Relaxed structures from a DFT study of CH3 adsorbed on Al/Sc-terminated Al3Sc(111) precovered with 2.5 Me-amd per nm²

They can include metastable forms and reference structures, such as a clean host or a free molecule. Learned potentials proposed many of the starting structures, and made any amorphous part.

A slab (Al84C21H48N10Sc28), relaxed in rev-vdW-DF2 with the first 56 atoms held:
191
Lattice="15.3199 0 0 -7.66 13.2674 0 0 0 25" pbc="T T F"
Sc 0 0 6
Al 7.66 0 6
Al 2.736 0.948 6
Al 10.396 0.948 6
Sc 5.471 1.895 6
Al 13.131 1.895 6
Al 0.547 2.843 6
Al 8.207 2.843 6
Al 3.283 3.791 6
Sc 10.943 3.791 6
Al -1.641 4.738 6
Al 6.019 4.738 6
Sc 1.094 5.686 6
Al 8.754 5.686 6
Al -3.83 6.634 6
Al 3.83 6.634 6
Al -1.094 7.581 6
Sc 6.566 7.581 6
Al 1.641 8.529 6
Al 9.301 8.529 6
Sc -3.283 9.477 6
Al 4.377 9.477 6
Al -0.547 10.424 6
Al 7.113 10.424 6
Al -5.471 11.372 6
Sc 2.189 11.372 6
Al -2.736 12.32 6
Al 4.924 12.32 6
Al 6.019 0.316 8.364
Al 13.678 0.316 8.364
Al 1.094 1.264 8.364
Sc 8.754 1.264 8.364
Al 3.83 2.211 8.364
Al 11.49 2.211 8.364
Sc -1.094 3.159 8.364
Al 6.566 3.159 8.364
Al 1.641 4.107 8.364
Al 9.301 4.107 8.364
Sc 4.377 5.054 8.364
Al 12.037 5.054 8.364
Al -0.547 6.002 8.364
Al 7.113 6.002 8.364
Al 2.189 6.95 8.364
Sc 9.848 6.95 8.364
Al -2.736 7.897 8.364
Al 4.924 7.897 8.364
Sc 0 8.845 8.364
Al 7.66 8.845 8.364
Al -4.924 9.793 8.364
Al 2.736 9.793 8.364
Al -2.189 10.74 8.364
Sc 5.471 10.74 8.364
Al 0.547 11.688 8.364
Al 8.207 11.688 8.364
Sc -4.377 12.636 8.364
Al 3.283 12.636 8.364
Sc 12.098 0.641 10.728
Sc 2.238 2.545 10.701
Al 9.88 2.504 10.734
Al 12.567 3.48 10.724
Al 2.706 5.4 10.725
Al 0.512 7.268 10.716
Al -4.433 8.192 10.716
Al 6.015 9.139 10.726
Al -1.668 9.158 10.673
Sc 8.751 10.128 10.724
Al 3.785 11.041 10.717
Al -3.823 11.123 10.7
Al -6.007 12.964 10.703
Al 4.412 0.633 10.783
Al -0.531 1.603 10.779
Al 7.089 1.579 10.75
Al -0.029 4.405 10.752
Sc 7.647 4.399 10.789
Al 10.367 5.366 10.762
Al 5.46 6.338 10.76
Al 8.2 7.278 10.761
Al 1.045 10.047 10.834
Al 6.529 11.931 10.829
Sc -1.064 12.019 10.753
Al 1.636 13.007 10.801
Al 4.911 3.536 10.878
Sc -2.23 6.296 10.889
Sc 3.265 8.196 10.865
Sc -3.321 9.507 12.929
Al 2.739 0.836 12.995
Al 10.484 0.972 13.049
Al 8.316 2.634 13.04
Al 0.63 2.88 12.988
Al 8.78 5.758 13.05
Al 4.507 9.574 13.021
Al -5.322 11.416 13.037
Sc 0.997 5.714 13.06
Al -1.098 7.768 13.051
Al 9.33 8.569 13.132
Al -0.716 10.421 13.108
Al 4.806 12.265 13.1
Sc -7.648 13.252 13.118
Sc 5.433 1.982 13.25
Sc 10.961 3.818 13.238
Al 3.219 3.933 13.232
Al 5.963 4.837 13.204
Sc 6.578 7.596 13.23
Sc 2.085 11.374 13.17
Al 13.201 1.925 13.307
Al -1.587 4.622 13.304
Al 7.126 10.389 13.297
Al -2.754 12.354 13.27
Al 7.557 0.031 13.387
Al 1.551 8.481 13.394
Al 11.434 6.699 13.452
Al 3.772 6.614 13.556
N 13.998 0.804 14.716
N 1.636 9.902 14.749
N 7.197 11.759 14.684
C 0.414 10.771 14.83
N 0.784 12.221 14.771
C 5.974 12.625 14.795
N 3.876 2.966 14.963
N 6.066 3.765 14.95
C -0.683 5.366 15.056
H 1.864 2.421 15.201
H 7.973 4.626 15.18
H 0.317 5.839 15.2
N 11.031 4.311 15.425
N 11.434 6.592 15.406
N 6.239 7.411 15.447
H -1.39 6.108 15.463
N 4.04 6.658 15.51
H 8.298 7.794 15.533
H -3.238 8.58 15.483
H 10.986 2.221 15.556
C 5.054 3.151 15.603
H -0.586 2.491 15.724
H -0.692 4.491 15.729
H 2.341 5.464 15.667
H 8.774 10.762 15.657
H 9.068 0.682 15.783
C 2.793 2.399 15.785
C 7.264 4.022 15.763
H 3.298 9.094 15.751
C 8.012 11.527 15.885
C 14.428 1.459 15.957
H 7.779 3.089 16.05
H -0.761 9.352 15.969
C 2.387 9.668 15.987
C -0.483 10.417 16.014
H -1.407 11.017 15.992
H 4.86 11.208 15.99
C 5.118 12.278 16.009
C 1.101 12.918 16.024
H 4.184 12.863 15.996
H 2.984 1.349 16.064
C 11.171 5.461 16.082
C 5.155 7.075 16.141
C 10.927 3.092 16.228
C 7.44 7.731 16.221
C -3.68 7.827 16.157
H -6.762 12.425 16.224
C 2.967 6.093 16.321
H -0.031 0.96 16.433
H 2.704 10.602 16.477
H -4.62 8.255 16.552
H 1.927 12.452 16.586
H 13.614 1.512 16.704
H 2.63 3.003 16.694
H 7.006 4.594 16.671
H 7.368 8.705 16.738
H 1.798 9.085 16.722
H 7.406 11.152 16.731
H 0.222 12.976 16.695
H 9.966 3.013 16.772
H 2.312 6.86 16.773
C 5.258 2.67 17.019
H 11.749 2.997 16.96
H 7.681 6.954 16.971
H -2.969 7.701 16.992
H 0.021 10.598 16.982
H 5.634 12.487 16.965
H 6.263 2.251 17.149
H 3.344 5.438 17.127
H 4.534 1.902 17.301
C 11.046 5.522 17.588
H 5.157 3.511 17.728
C 5.149 7.17 17.654
H 10.572 6.458 17.906
H 10.456 4.687 17.98
H 4.141 7.358 18.038
H 5.802 7.981 17.997
H 12.041 5.48 18.064
H 5.515 6.239 18.123

A slab (Al84C21H48N10Sc28), relaxed in rev-vdW-DF2 with the first 56 atoms held:
191
Lattice="15.3199 0 0 -7.66 13.2674 0 0 0 25" pbc="T T F"
Sc 0 0 6
Al 7.66 0 6
Al 2.736 0.948 6
Al 10.396 0.948 6
Sc 5.471 1.895 6
Al 13.131 1.895 6
Al 0.547 2.843 6
Al 8.207 2.843 6
Al 3.283 3.791 6
Sc 10.943 3.791 6
Al -1.641 4.738 6
Al 6.019 4.738 6
Sc 1.094 5.686 6
Al 8.754 5.686 6
Al -3.83 6.634 6
Al 3.83 6.634 6
Al -1.094 7.581 6
Sc 6.566 7.581 6
Al 1.641 8.529 6
Al 9.301 8.529 6
Sc -3.283 9.477 6
Al 4.377 9.477 6
Al -0.547 10.424 6
Al 7.113 10.424 6
Al -5.471 11.372 6
Sc 2.189 11.372 6
Al -2.736 12.32 6
Al 4.924 12.32 6
Al 6.019 0.316 8.364
Al 13.678 0.316 8.364
Al 1.094 1.264 8.364
Sc 8.754 1.264 8.364
Al 3.83 2.211 8.364
Al 11.49 2.211 8.364
Sc -1.094 3.159 8.364
Al 6.566 3.159 8.364
Al 1.641 4.107 8.364
Al 9.301 4.107 8.364
Sc 4.377 5.054 8.364
Al 12.037 5.054 8.364
Al -0.547 6.002 8.364
Al 7.113 6.002 8.364
Al 2.189 6.95 8.364
Sc 9.848 6.95 8.364
Al -2.736 7.897 8.364
Al 4.924 7.897 8.364
Sc 0 8.845 8.364
Al 7.66 8.845 8.364
Al -4.924 9.793 8.364
Al 2.736 9.793 8.364
Al -2.189 10.74 8.364
Sc 5.471 10.74 8.364
Al 0.547 11.688 8.364
Al 8.207 11.688 8.364
Sc -4.377 12.636 8.364
Al 3.283 12.636 8.364
Al 7.073 1.573 10.703
Sc 2.232 2.546 10.728
Al 0.024 4.391 10.701
Sc 7.687 4.444 10.714
Al 2.765 5.37 10.685
Al 0.534 7.296 10.72
Al 8.214 7.294 10.749
Al -4.386 8.208 10.745
Al 5.998 9.139 10.744
Al 1.082 10.064 10.707
Sc 8.733 10.122 10.745
Al -3.822 11.013 10.714
Al 3.842 11.039 10.708
Al -6.049 12.955 10.688
Al 1.635 12.956 10.69
Al 4.338 0.559 10.82
Sc 12.042 0.646 10.801
Al -0.544 1.589 10.781
Al 4.922 3.513 10.787
Al 12.587 3.491 10.811
Al 10.392 5.402 10.831
Sc -2.16 6.284 10.759
Al 5.505 6.32 10.763
Sc 3.296 8.166 10.825
Al -1.634 9.142 10.797
Al 6.508 11.946 10.805
Sc -1.09 11.973 10.849
Al 9.843 2.496 10.895
Sc 1.112 5.717 12.932
Sc 2.153 11.366 12.95
Al 7.804 0.085 13.021
Al 8.06 2.817 13.048
Al 6.026 4.806 13.039
Al -3.846 6.787 13.02
Al -5.347 11.444 12.977
Al 2.596 0.915 13.059
Sc 5.385 1.905 13.131
Al 0.59 2.929 13.069
Al 9.266 8.471 13.114
Al 4.374 9.564 13.12
Al 4.754 12.267 13.143
Sc 7.631 13.208 13.112
Al 13.281 1.862 13.214
Al -1.038 7.574 13.154
Al 1.598 8.558 13.169
Al 3.248 3.855 13.327
Sc 11.047 3.855 13.301
Al -1.517 4.714 13.312
Al 8.765 5.709 13.255
Sc 6.534 7.595 13.273
Sc -3.266 9.506 13.27
Al 7.094 10.376 13.265
Al -2.772 12.328 13.268
Al 10.353 0.941 13.354
Al -0.512 10.393 13.427
Al 3.799 6.563 13.47
N 4.936 0.406 14.692
N 13.949 0.765 14.731
N 4.082 2.728 14.721
N 9.485 4.643 14.728
N 7.185 11.73 14.678
C 3.713 1.278 14.778
N 10.305 2.322 14.758
C 9.083 3.2 14.787
C 5.947 12.576 14.808
C -2.465 4.71 15.146
H 11.901 4.212 15.39
N 3.805 6.889 15.404
N -2.752 9.669 15.427
N -0.573 10.424 15.383
H -2.549 5.75 15.502
H 1.944 5.936 15.501
N 6.024 7.552 15.457
H -4.775 9.141 15.53
H 1.246 11.463 15.457
H 8.78 10.751 15.635
H -0.453 2.391 15.71
H 8.079 7.9 15.663
H -1.052 12.902 15.704
H -1.716 4.193 15.769
H 4.771 4.421 15.761
H 10.071 6.354 15.801
C 5.641 0.104 15.943
H 11.841 1.472 15.894
H 7.846 1.834 15.915
H 7.252 3.517 15.892
C 7.937 11.411 15.898
H -5.105 13.136 15.931
C 2.84 0.929 15.973
C 14.448 1.402 15.958
H 1.929 1.544 15.973
C 8.154 2.889 15.955
C 4.397 3.408 15.986
C 9.688 5.341 16.006
H 4.973 11.071 16.011
C 5.121 12.163 16.027
H 4.125 12.628 16.014
C 10.868 1.948 16.06
C 2.583 6.574 16.137
C 4.872 7.331 16.089
C -1.629 9.969 16.075
C 0.637 10.803 16.103
C -3.918 9.274 16.214
C 7.179 7.872 16.297
H -0.073 0.822 16.441
H 1.993 7.474 16.393
H 1.265 9.934 16.377
H -6.96 12.298 16.393
H 5.846 1.004 16.542
H 10.223 1.228 16.601
H 5.175 2.891 16.57
H 3.503 3.512 16.629
H 8.743 5.443 16.567
H 7.314 10.882 16.639
H -2.589 12.663 16.575
H 13.652 1.556 16.711
H 11.032 2.813 16.724
H 10.418 4.843 16.663
H -3.779 8.307 16.733
H 7.096 8.86 16.781
H 3.363 1.102 16.933
H 8.622 3.067 16.941
H -4.211 10.041 16.954
H 0.423 11.387 17.014
H 5.612 12.43 16.982
H 2.776 5.998 17.058
H 7.349 7.115 17.082
C 4.742 7.565 17.578
C -1.511 9.805 17.572
H 3.737 7.919 17.835
H -0.527 9.397 17.84
H 5.466 8.305 17.934
H -2.279 9.137 17.972
H 4.917 6.631 18.14
H -1.612 10.777 18.082

A slab (Al84C21H48N10Sc28), relaxed in rev-vdW-DF2 with the first 56 atoms held:
191
Lattice="15.3199 0 0 -7.66 13.2674 0 0 0 25" pbc="T T F"
Sc 0 0 6
Al 7.66 0 6
Al 2.736 0.948 6
Al 10.396 0.948 6
Sc 5.471 1.895 6
Al 13.131 1.895 6
Al 0.547 2.843 6
Al 8.207 2.843 6
Al 3.283 3.791 6
Sc 10.943 3.791 6
Al -1.641 4.738 6
Al 6.019 4.738 6
Sc 1.094 5.686 6
Al 8.754 5.686 6
Al -3.83 6.634 6
Al 3.83 6.634 6
Al -1.094 7.581 6
Sc 6.566 7.581 6
Al 1.641 8.529 6
Al 9.301 8.529 6
Sc -3.283 9.477 6
Al 4.377 9.477 6
Al -0.547 10.424 6
Al 7.113 10.424 6
Al -5.471 11.372 6
Sc 2.189 11.372 6
Al -2.736 12.32 6
Al 4.924 12.32 6
Al 6.019 0.316 8.364
Al 13.678 0.316 8.364
Al 1.094 1.264 8.364
Sc 8.754 1.264 8.364
Al 3.83 2.211 8.364
Al 11.49 2.211 8.364
Sc -1.094 3.159 8.364
Al 6.566 3.159 8.364
Al 1.641 4.107 8.364
Al 9.301 4.107 8.364
Sc 4.377 5.054 8.364
Al 12.037 5.054 8.364
Al -0.547 6.002 8.364
Al 7.113 6.002 8.364
Al 2.189 6.95 8.364
Sc 9.848 6.95 8.364
Al -2.736 7.897 8.364
Al 4.924 7.897 8.364
Sc 0 8.845 8.364
Al 7.66 8.845 8.364
Al -4.924 9.793 8.364
Al 2.736 9.793 8.364
Al -2.189 10.74 8.364
Sc 5.471 10.74 8.364
Al 0.547 11.688 8.364
Al 8.207 11.688 8.364
Sc -4.377 12.636 8.364
Al 3.283 12.636 8.364
Sc 12.065 0.651 10.748
Al 7.127 1.584 10.732
Sc 2.234 2.539 10.712
Al 12.549 3.494 10.72
Al 0.045 4.42 10.742
Sc 7.705 4.429 10.736
Al 2.74 5.397 10.739
Al 5.463 6.315 10.727
Al 8.188 7.289 10.744
Al -4.381 8.207 10.71
Al 6.009 9.144 10.701
Al -1.639 9.184 10.711
Al -3.873 11.071 10.678
Al 3.801 11.071 10.681
Sc -1.125 12.028 10.711
Al -6.073 12.944 10.706
Al 1.644 12.971 10.738
Al 4.332 0.574 10.83
Al -0.56 1.642 10.801
Al 9.867 2.501 10.786
Al 4.927 3.522 10.79
Al 0.537 7.271 10.769
Sc 3.267 8.231 10.757
Al 1.04 10.082 10.775
Al 6.517 11.944 10.822
Al 10.402 5.434 10.878
Sc -2.163 6.336 10.945
Sc 8.739 10.077 10.867
Sc -3.294 9.504 12.945
Al -1.54 4.459 13.024
Al 6.038 4.839 12.997
Al 4.467 9.568 12.968
Al -5.338 11.443 13.048
Al 2.603 0.891 13.085
Sc 5.484 1.89 13.133
Al 8.219 2.704 13.06
Al 0.638 2.857 13.065
Al 3.799 6.526 13.115
Al -0.66 10.493 13.104
Sc 2.145 11.299 13.061
Al 4.75 12.276 13.086
Al 0.136 13.253 13.057
Sc 15.221 0.007 13.15
Al 3.321 3.801 13.248
Sc 10.917 3.837 13.205
Sc 1.072 5.7 13.243
Al 8.717 5.805 13.201
Sc 6.526 7.635 13.193
Al 1.695 8.534 13.243
Al 10.369 0.935 13.255
Al -3.874 6.736 13.343
Al 7.047 10.442 13.281
Al -2.77 12.273 13.325
Al 13.019 1.883 13.365
Al -1.032 7.783 13.489
Al 9.312 8.533 13.494
N 4.972 0.408 14.691
N 4.114 2.729 14.697
N 7.092 11.775 14.711
N 13.901 0.821 14.754
C 3.747 1.28 14.784
C 5.87 12.639 14.812
N 9.117 5.028 15.038
N 11.418 5.372 14.987
C 2.094 9.616 15.027
H -1.853 5.746 15.161
H 2.236 10.709 15.212
H 7.049 4.945 15.318
N 0.715 6.029 15.426
H 4.838 7.428 15.448
N 6.897 7.816 15.396
H 1.911 4.313 15.521
N -0.768 7.8 15.458
N 9.1 8.525 15.454
H 2.979 9.133 15.478
H -2.1 9.405 15.531
C 10.306 4.947 15.644
H 1.216 9.349 15.636
H -4.364 9.458 15.616
H 4.728 4.462 15.713
H 8.797 11.039 15.691
H -1.073 12.759 15.68
H -0.741 2.533 15.764
C 7.959 4.617 15.837
C -2.666 5.35 15.777
C 5.695 0.09 15.931
C 4.574 3.391 15.924
C 7.843 11.525 15.945
C 2.88 0.947 15.994
C 14.225 1.516 16.007
H 1.964 1.559 15.985
H 7.904 3.52 15.957
H 4.713 11.214 15.963
C 4.992 12.278 16.007
H 4.069 12.878 16.005
H -5.071 13.153 15.965
H -2.376 4.329 16.077
C 0.066 6.97 16.107
C 7.995 8.106 16.092
C 1.524 5.091 16.198
C 5.679 7.528 16.153
C -1.484 8.812 16.224
H 5.531 2.987 16.299
C -5.054 8.879 16.251
H 6.048 0.987 16.468
H 8.081 12.451 16.491
H -0.295 1.025 16.584
H -4.5 7.993 16.617
H 7.295 10.854 16.634
H -2.581 12.76 16.63
H 13.34 1.611 16.667
H 3.833 3.314 16.741
H 2.398 5.572 16.677
H -2.75 5.989 16.675
H 5.733 6.577 16.718
H -0.808 9.535 16.719
H 7.969 5.094 16.831
H 5.416 8.341 16.855
H 3.401 1.126 16.953
C 10.396 4.375 17.038
H 0.939 4.57 16.98
H -2.151 8.373 16.988
H 5.512 12.454 16.968
H -5.303 9.518 17.116
H 9.706 3.531 17.156
H 11.403 4.027 17.279
C 0.271 7.084 17.6
C 8.026 7.98 17.6
H 10.116 5.139 17.784
H 1.346 7.151 17.831
H 8.991 7.577 17.939
H 7.23 7.33 17.976
H -0.227 7.953 18.034
H -0.106 6.184 18.111
H 7.905 8.967 18.079

A slab (Al84C21H48N10Sc28), relaxed in rev-vdW-DF2 with the first 56 atoms held:
191
Lattice="15.3199 0 0 -7.66 13.2674 0 0 0 25" pbc="T T F"
Sc 0 0 6
Al 7.66 0 6
Al 2.736 0.948 6
Al 10.396 0.948 6
Sc 5.471 1.895 6
Al 13.131 1.895 6
Al 0.547 2.843 6
Al 8.207 2.843 6
Al 3.283 3.791 6
Sc 10.943 3.791 6
Al -1.641 4.738 6
Al 6.019 4.738 6
Sc 1.094 5.686 6
Al 8.754 5.686 6
Al -3.83 6.634 6
Al 3.83 6.634 6
Al -1.094 7.581 6
Sc 6.566 7.581 6
Al 1.641 8.529 6
Al 9.301 8.529 6
Sc -3.283 9.477 6
Al 4.377 9.477 6
Al -0.547 10.424 6
Al 7.113 10.424 6
Al -5.471 11.372 6
Sc 2.189 11.372 6
Al -2.736 12.32 6
Al 4.924 12.32 6
Al 6.019 0.316 8.364
Al 13.678 0.316 8.364
Al 1.094 1.264 8.364
Sc 8.754 1.264 8.364
Al 3.83 2.211 8.364
Al 11.49 2.211 8.364
Sc -1.094 3.159 8.364
Al 6.566 3.159 8.364
Al 1.641 4.107 8.364
Al 9.301 4.107 8.364
Sc 4.377 5.054 8.364
Al 12.037 5.054 8.364
Al -0.547 6.002 8.364
Al 7.113 6.002 8.364
Al 2.189 6.95 8.364
Sc 9.848 6.95 8.364
Al -2.736 7.897 8.364
Al 4.924 7.897 8.364
Sc 0 8.845 8.364
Al 7.66 8.845 8.364
Al -4.924 9.793 8.364
Al 2.736 9.793 8.364
Al -2.189 10.74 8.364
Sc 5.471 10.74 8.364
Al 0.547 11.688 8.364
Al 8.207 11.688 8.364
Sc -4.377 12.636 8.364
Al 3.283 12.636 8.364
Sc 12.097 0.641 10.727
Sc 2.238 2.546 10.701
Al 9.88 2.505 10.735
Al 12.566 3.481 10.725
Al 2.706 5.401 10.725
Al 0.512 7.268 10.716
Al -4.433 8.193 10.716
Al 6.014 9.14 10.726
Al -1.668 9.159 10.673
Sc 8.751 10.129 10.723
Al 3.785 11.042 10.717
Al -3.823 11.124 10.699
Al -6.007 12.964 10.703
Al 4.411 0.633 10.783
Al -0.532 1.604 10.779
Al 7.089 1.579 10.75
Al -0.03 4.405 10.752
Sc 7.647 4.4 10.789
Al 10.367 5.367 10.762
Al 5.46 6.339 10.76
Al 8.2 7.278 10.761
Al 1.045 10.048 10.834
Al 6.529 11.931 10.829
Sc -1.064 12.02 10.753
Al 1.636 13.008 10.801
Al 4.91 3.537 10.877
Sc -2.229 6.297 10.888
Sc 3.265 8.196 10.865
Sc -3.321 9.508 12.929
Al 2.738 0.837 12.996
Al 10.484 0.973 13.05
Al 8.316 2.635 13.041
Al 0.629 2.881 12.988
Al 4.507 9.575 13.021
Al -5.321 11.416 13.037
Sc 0.997 5.715 13.06
Al 8.78 5.758 13.05
Al -1.098 7.768 13.05
Al 9.33 8.57 13.13
Al -0.715 10.422 13.108
Al 4.806 12.266 13.1
Sc -7.649 13.253 13.118
Sc 5.433 1.982 13.246
Sc 10.961 3.819 13.24
Al 3.219 3.934 13.233
Al 5.961 4.838 13.205
Sc 6.578 7.597 13.23
Sc 2.086 11.375 13.17
Al 13.2 1.926 13.307
Al -1.588 4.623 13.303
Al 7.126 10.39 13.297
Al -2.754 12.355 13.27
Al 7.558 0.032 13.387
Al 11.434 6.7 13.448
Al 1.55 8.481 13.395
Al 3.772 6.615 13.557
N 13.998 0.805 14.716
N 1.636 9.903 14.749
N 7.197 11.76 14.684
C 0.415 10.772 14.83
N 0.784 12.222 14.771
C 5.974 12.626 14.795
N 6.064 3.765 14.95
N 3.873 2.967 14.96
C -0.687 5.368 15.056
H 1.856 2.45 15.215
H 7.957 4.652 15.191
H 0.323 5.814 15.206
N 11.032 4.319 15.425
N 11.437 6.599 15.403
N 6.242 7.412 15.447
H -1.38 6.126 15.458
N 4.043 6.66 15.511
H 8.3 7.797 15.53
H -3.234 8.587 15.475
H 10.975 2.229 15.559
C 5.054 3.141 15.597
H -0.583 2.491 15.725
H -0.721 4.494 15.729
H 2.343 5.468 15.671
H 8.775 10.764 15.657
H 9.067 0.683 15.783
C 2.792 2.402 15.787
C 7.26 4.025 15.765
H 3.298 9.095 15.75
C 8.015 11.531 15.884
H 2.969 1.344 16.046
C 14.426 1.461 15.957
H 7.792 3.096 16.032
H -0.761 9.354 15.97
C 2.388 9.67 15.987
C -0.482 10.419 16.014
H -1.406 11.018 15.992
H 4.861 11.21 15.989
C 5.118 12.28 16.008
C 1.1 12.92 16.024
H 4.184 12.864 15.995
C 11.175 5.47 16.081
C 5.159 7.076 16.142
C 10.924 3.101 16.23
C 7.445 7.732 16.219
C -3.676 7.835 16.15
H -6.758 12.43 16.219
C 2.971 6.096 16.324
H -0.036 0.96 16.437
H -4.616 8.264 16.545
H 2.706 10.604 16.475
H 1.925 12.454 16.587
H 13.61 1.518 16.702
H 2.651 2.992 16.708
H 6.995 4.575 16.684
H 7.372 8.705 16.739
H 1.8 9.089 16.723
H 7.41 11.161 16.733
H 0.22 12.978 16.694
H 9.965 3.029 16.779
H 2.317 6.864 16.777
C 5.254 2.636 17.005
H 11.749 3.002 16.958
H 7.688 6.953 16.968
H -2.964 7.711 16.985
H 0.022 10.6 16.982
H 5.633 12.49 16.964
H 3.347 5.441 17.13
H 4.586 1.802 17.235
H 6.283 2.297 17.163
C 11.055 5.534 17.587
H 5.053 3.442 17.735
C 5.154 7.167 17.655
H 10.572 6.468 17.903
H 10.474 4.696 17.985
H 4.148 7.369 18.038
H 5.819 7.967 18.001
H 12.052 5.505 18.059
H 5.505 6.229 18.121

A slab (Al84C20H45N10Sc28), relaxed in rev-vdW-DF2 with the first 56 atoms held:
187
Lattice="15.3199 0 0 -7.66 13.2674 0 0 0 25" pbc="T T F"
Sc 0 0 6
Al 7.66 0 6
Al 2.736 0.948 6
Al 10.396 0.948 6
Sc 5.471 1.895 6
Al 13.131 1.895 6
Al 0.547 2.843 6
Al 8.207 2.843 6
Al 3.283 3.791 6
Sc 10.943 3.791 6
Al -1.641 4.738 6
Al 6.019 4.738 6
Sc 1.094 5.686 6
Al 8.754 5.686 6
Al -3.83 6.634 6
Al 3.83 6.634 6
Al -1.094 7.581 6
Sc 6.566 7.581 6
Al 1.641 8.529 6
Al 9.301 8.529 6
Sc -3.283 9.477 6
Al 4.377 9.477 6
Al -0.547 10.424 6
Al 7.113 10.424 6
Al -5.471 11.372 6
Sc 2.189 11.372 6
Al -2.736 12.32 6
Al 4.924 12.32 6
Al 6.019 0.316 8.364
Al 13.678 0.316 8.364
Al 1.094 1.264 8.364
Sc 8.754 1.264 8.364
Al 3.83 2.211 8.364
Al 11.49 2.211 8.364
Sc -1.094 3.159 8.364
Al 6.566 3.159 8.364
Al 1.641 4.107 8.364
Al 9.301 4.107 8.364
Sc 4.377 5.054 8.364
Al 12.037 5.054 8.364
Al -0.547 6.002 8.364
Al 7.113 6.002 8.364
Al 2.189 6.95 8.364
Sc 9.848 6.95 8.364
Al -2.736 7.897 8.364
Al 4.924 7.897 8.364
Sc 0 8.845 8.364
Al 7.66 8.845 8.364
Al -4.924 9.793 8.364
Al 2.736 9.793 8.364
Al -2.189 10.74 8.364
Sc 5.471 10.74 8.364
Al 0.547 11.688 8.364
Al 8.207 11.688 8.364
Sc -4.377 12.636 8.364
Al 3.283 12.636 8.364
Sc 12.091 0.637 10.715
Al 7.085 1.573 10.744
Al 9.891 2.511 10.738
Sc 2.227 2.551 10.729
Al -0.031 4.413 10.708
Al 2.73 5.4 10.701
Al 0.496 7.281 10.714
Al -4.436 8.196 10.715
Al -1.658 9.144 10.693
Al 6.018 9.142 10.729
Sc 8.752 10.133 10.73
Al 3.785 11.042 10.716
Al -3.824 11.121 10.708
Al -6.01 12.972 10.709
Al 4.409 0.629 10.783
Al -0.546 1.629 10.789
Al 12.586 3.494 10.752
Sc 7.652 4.397 10.792
Al 10.364 5.372 10.766
Al 5.468 6.34 10.761
Al 8.198 7.282 10.769
Al 1.052 10.05 10.83
Al 6.531 11.938 10.835
Sc -1.065 12.004 10.759
Al 1.632 13.003 10.801
Al 4.913 3.534 10.876
Sc -2.24 6.315 10.851
Sc 3.264 8.194 10.876
Sc -3.314 9.482 12.936
Al 2.749 0.827 13.006
Al 10.475 0.966 13.045
Al 8.308 2.618 13.028
Al 0.604 2.961 13.031
Sc 1.06 5.721 12.968
Al 4.517 9.588 13.024
Al -5.318 11.409 13.05
Sc 0.015 0.019 13.12
Al 8.787 5.771 13.056
Al -0.711 10.365 13.11
Al 4.808 12.279 13.099
Sc 5.439 1.972 13.243
Al 3.244 3.938 13.232
Al -1.587 4.633 13.2
Al 5.981 4.834 13.21
Al -1.103 7.631 13.2
Al 9.335 8.576 13.151
Sc 2.085 11.37 13.168
Al 13.154 1.924 13.287
Sc 10.949 3.819 13.257
Sc 6.582 7.606 13.25
Al 7.127 10.415 13.311
Al -2.748 12.338 13.268
Al 7.552 0.01 13.383
Al 1.55 8.474 13.393
Al 3.791 6.614 13.523
Al 11.442 6.709 13.503
N 13.994 0.854 14.706
N 1.643 9.891 14.747
N 7.196 11.804 14.691
C 0.415 10.751 14.83
N 0.776 12.203 14.768
C 5.972 12.671 14.794
N 6.076 3.757 14.948
N 3.882 2.97 14.956
H 1.859 2.48 15.222
H 7.975 4.632 15.195
N 11.006 4.268 15.446
N 11.477 6.538 15.452
N 3.985 6.666 15.48
N 6.19 7.391 15.456
H -3.187 8.521 15.54
H 10.896 2.18 15.556
C 5.067 3.126 15.589
H 2.171 5.63 15.572
H 8.246 7.793 15.551
H -0.724 2.599 15.716
H 3.322 9.114 15.744
H 8.802 10.859 15.669
H 9.037 0.672 15.779
C 2.799 2.409 15.783
C 7.277 3.999 15.762
C 14.407 1.535 15.941
C 7.987 11.564 15.906
H 2.962 1.345 16.026
H 7.805 3.064 16.013
H -0.743 9.327 15.981
C 2.412 9.689 15.979
C -0.476 10.395 16.017
H -1.406 10.985 15.995
H 4.856 11.261 15.99
C 5.114 12.33 16.008
C 1.077 12.906 16.021
H 4.181 12.915 15.994
C 11.191 5.407 16.115
C 5.099 7.045 16.135
C 10.879 3.044 16.239
C 7.39 7.696 16.238
C -3.605 7.758 16.217
C 2.865 6.145 16.259
H -6.861 12.479 16.304
H 0.012 1.118 16.376
H 2.732 10.636 16.44
H 1.901 12.45 16.593
H 13.622 1.495 16.718
H 2.675 2.989 16.713
H 7.019 4.536 16.691
H -4.529 8.181 16.654
H 1.836 9.124 16.737
H 7.38 11.113 16.713
H 0.192 12.961 16.685
H 9.929 2.989 16.804
H 2.292 6.936 16.776
H 7.308 8.652 16.788
H 11.714 2.913 16.95
C 5.269 2.597 16.988
H 3.182 5.399 17.009
H 7.644 6.896 16.959
H -2.864 7.613 17.022
H 0.029 10.588 16.983
H 5.631 12.538 16.963
H 6.301 2.266 17.144
H 4.609 1.751 17.198
C 11.096 5.451 17.623
C 5.086 7.071 17.649
H 5.054 3.385 17.733
H 10.508 4.617 18.02
H 10.636 6.389 17.96
H 4.085 7.297 18.035
H 5.78 7.823 18.04
H 12.1 5.398 18.078
H 5.388 6.096 18.07
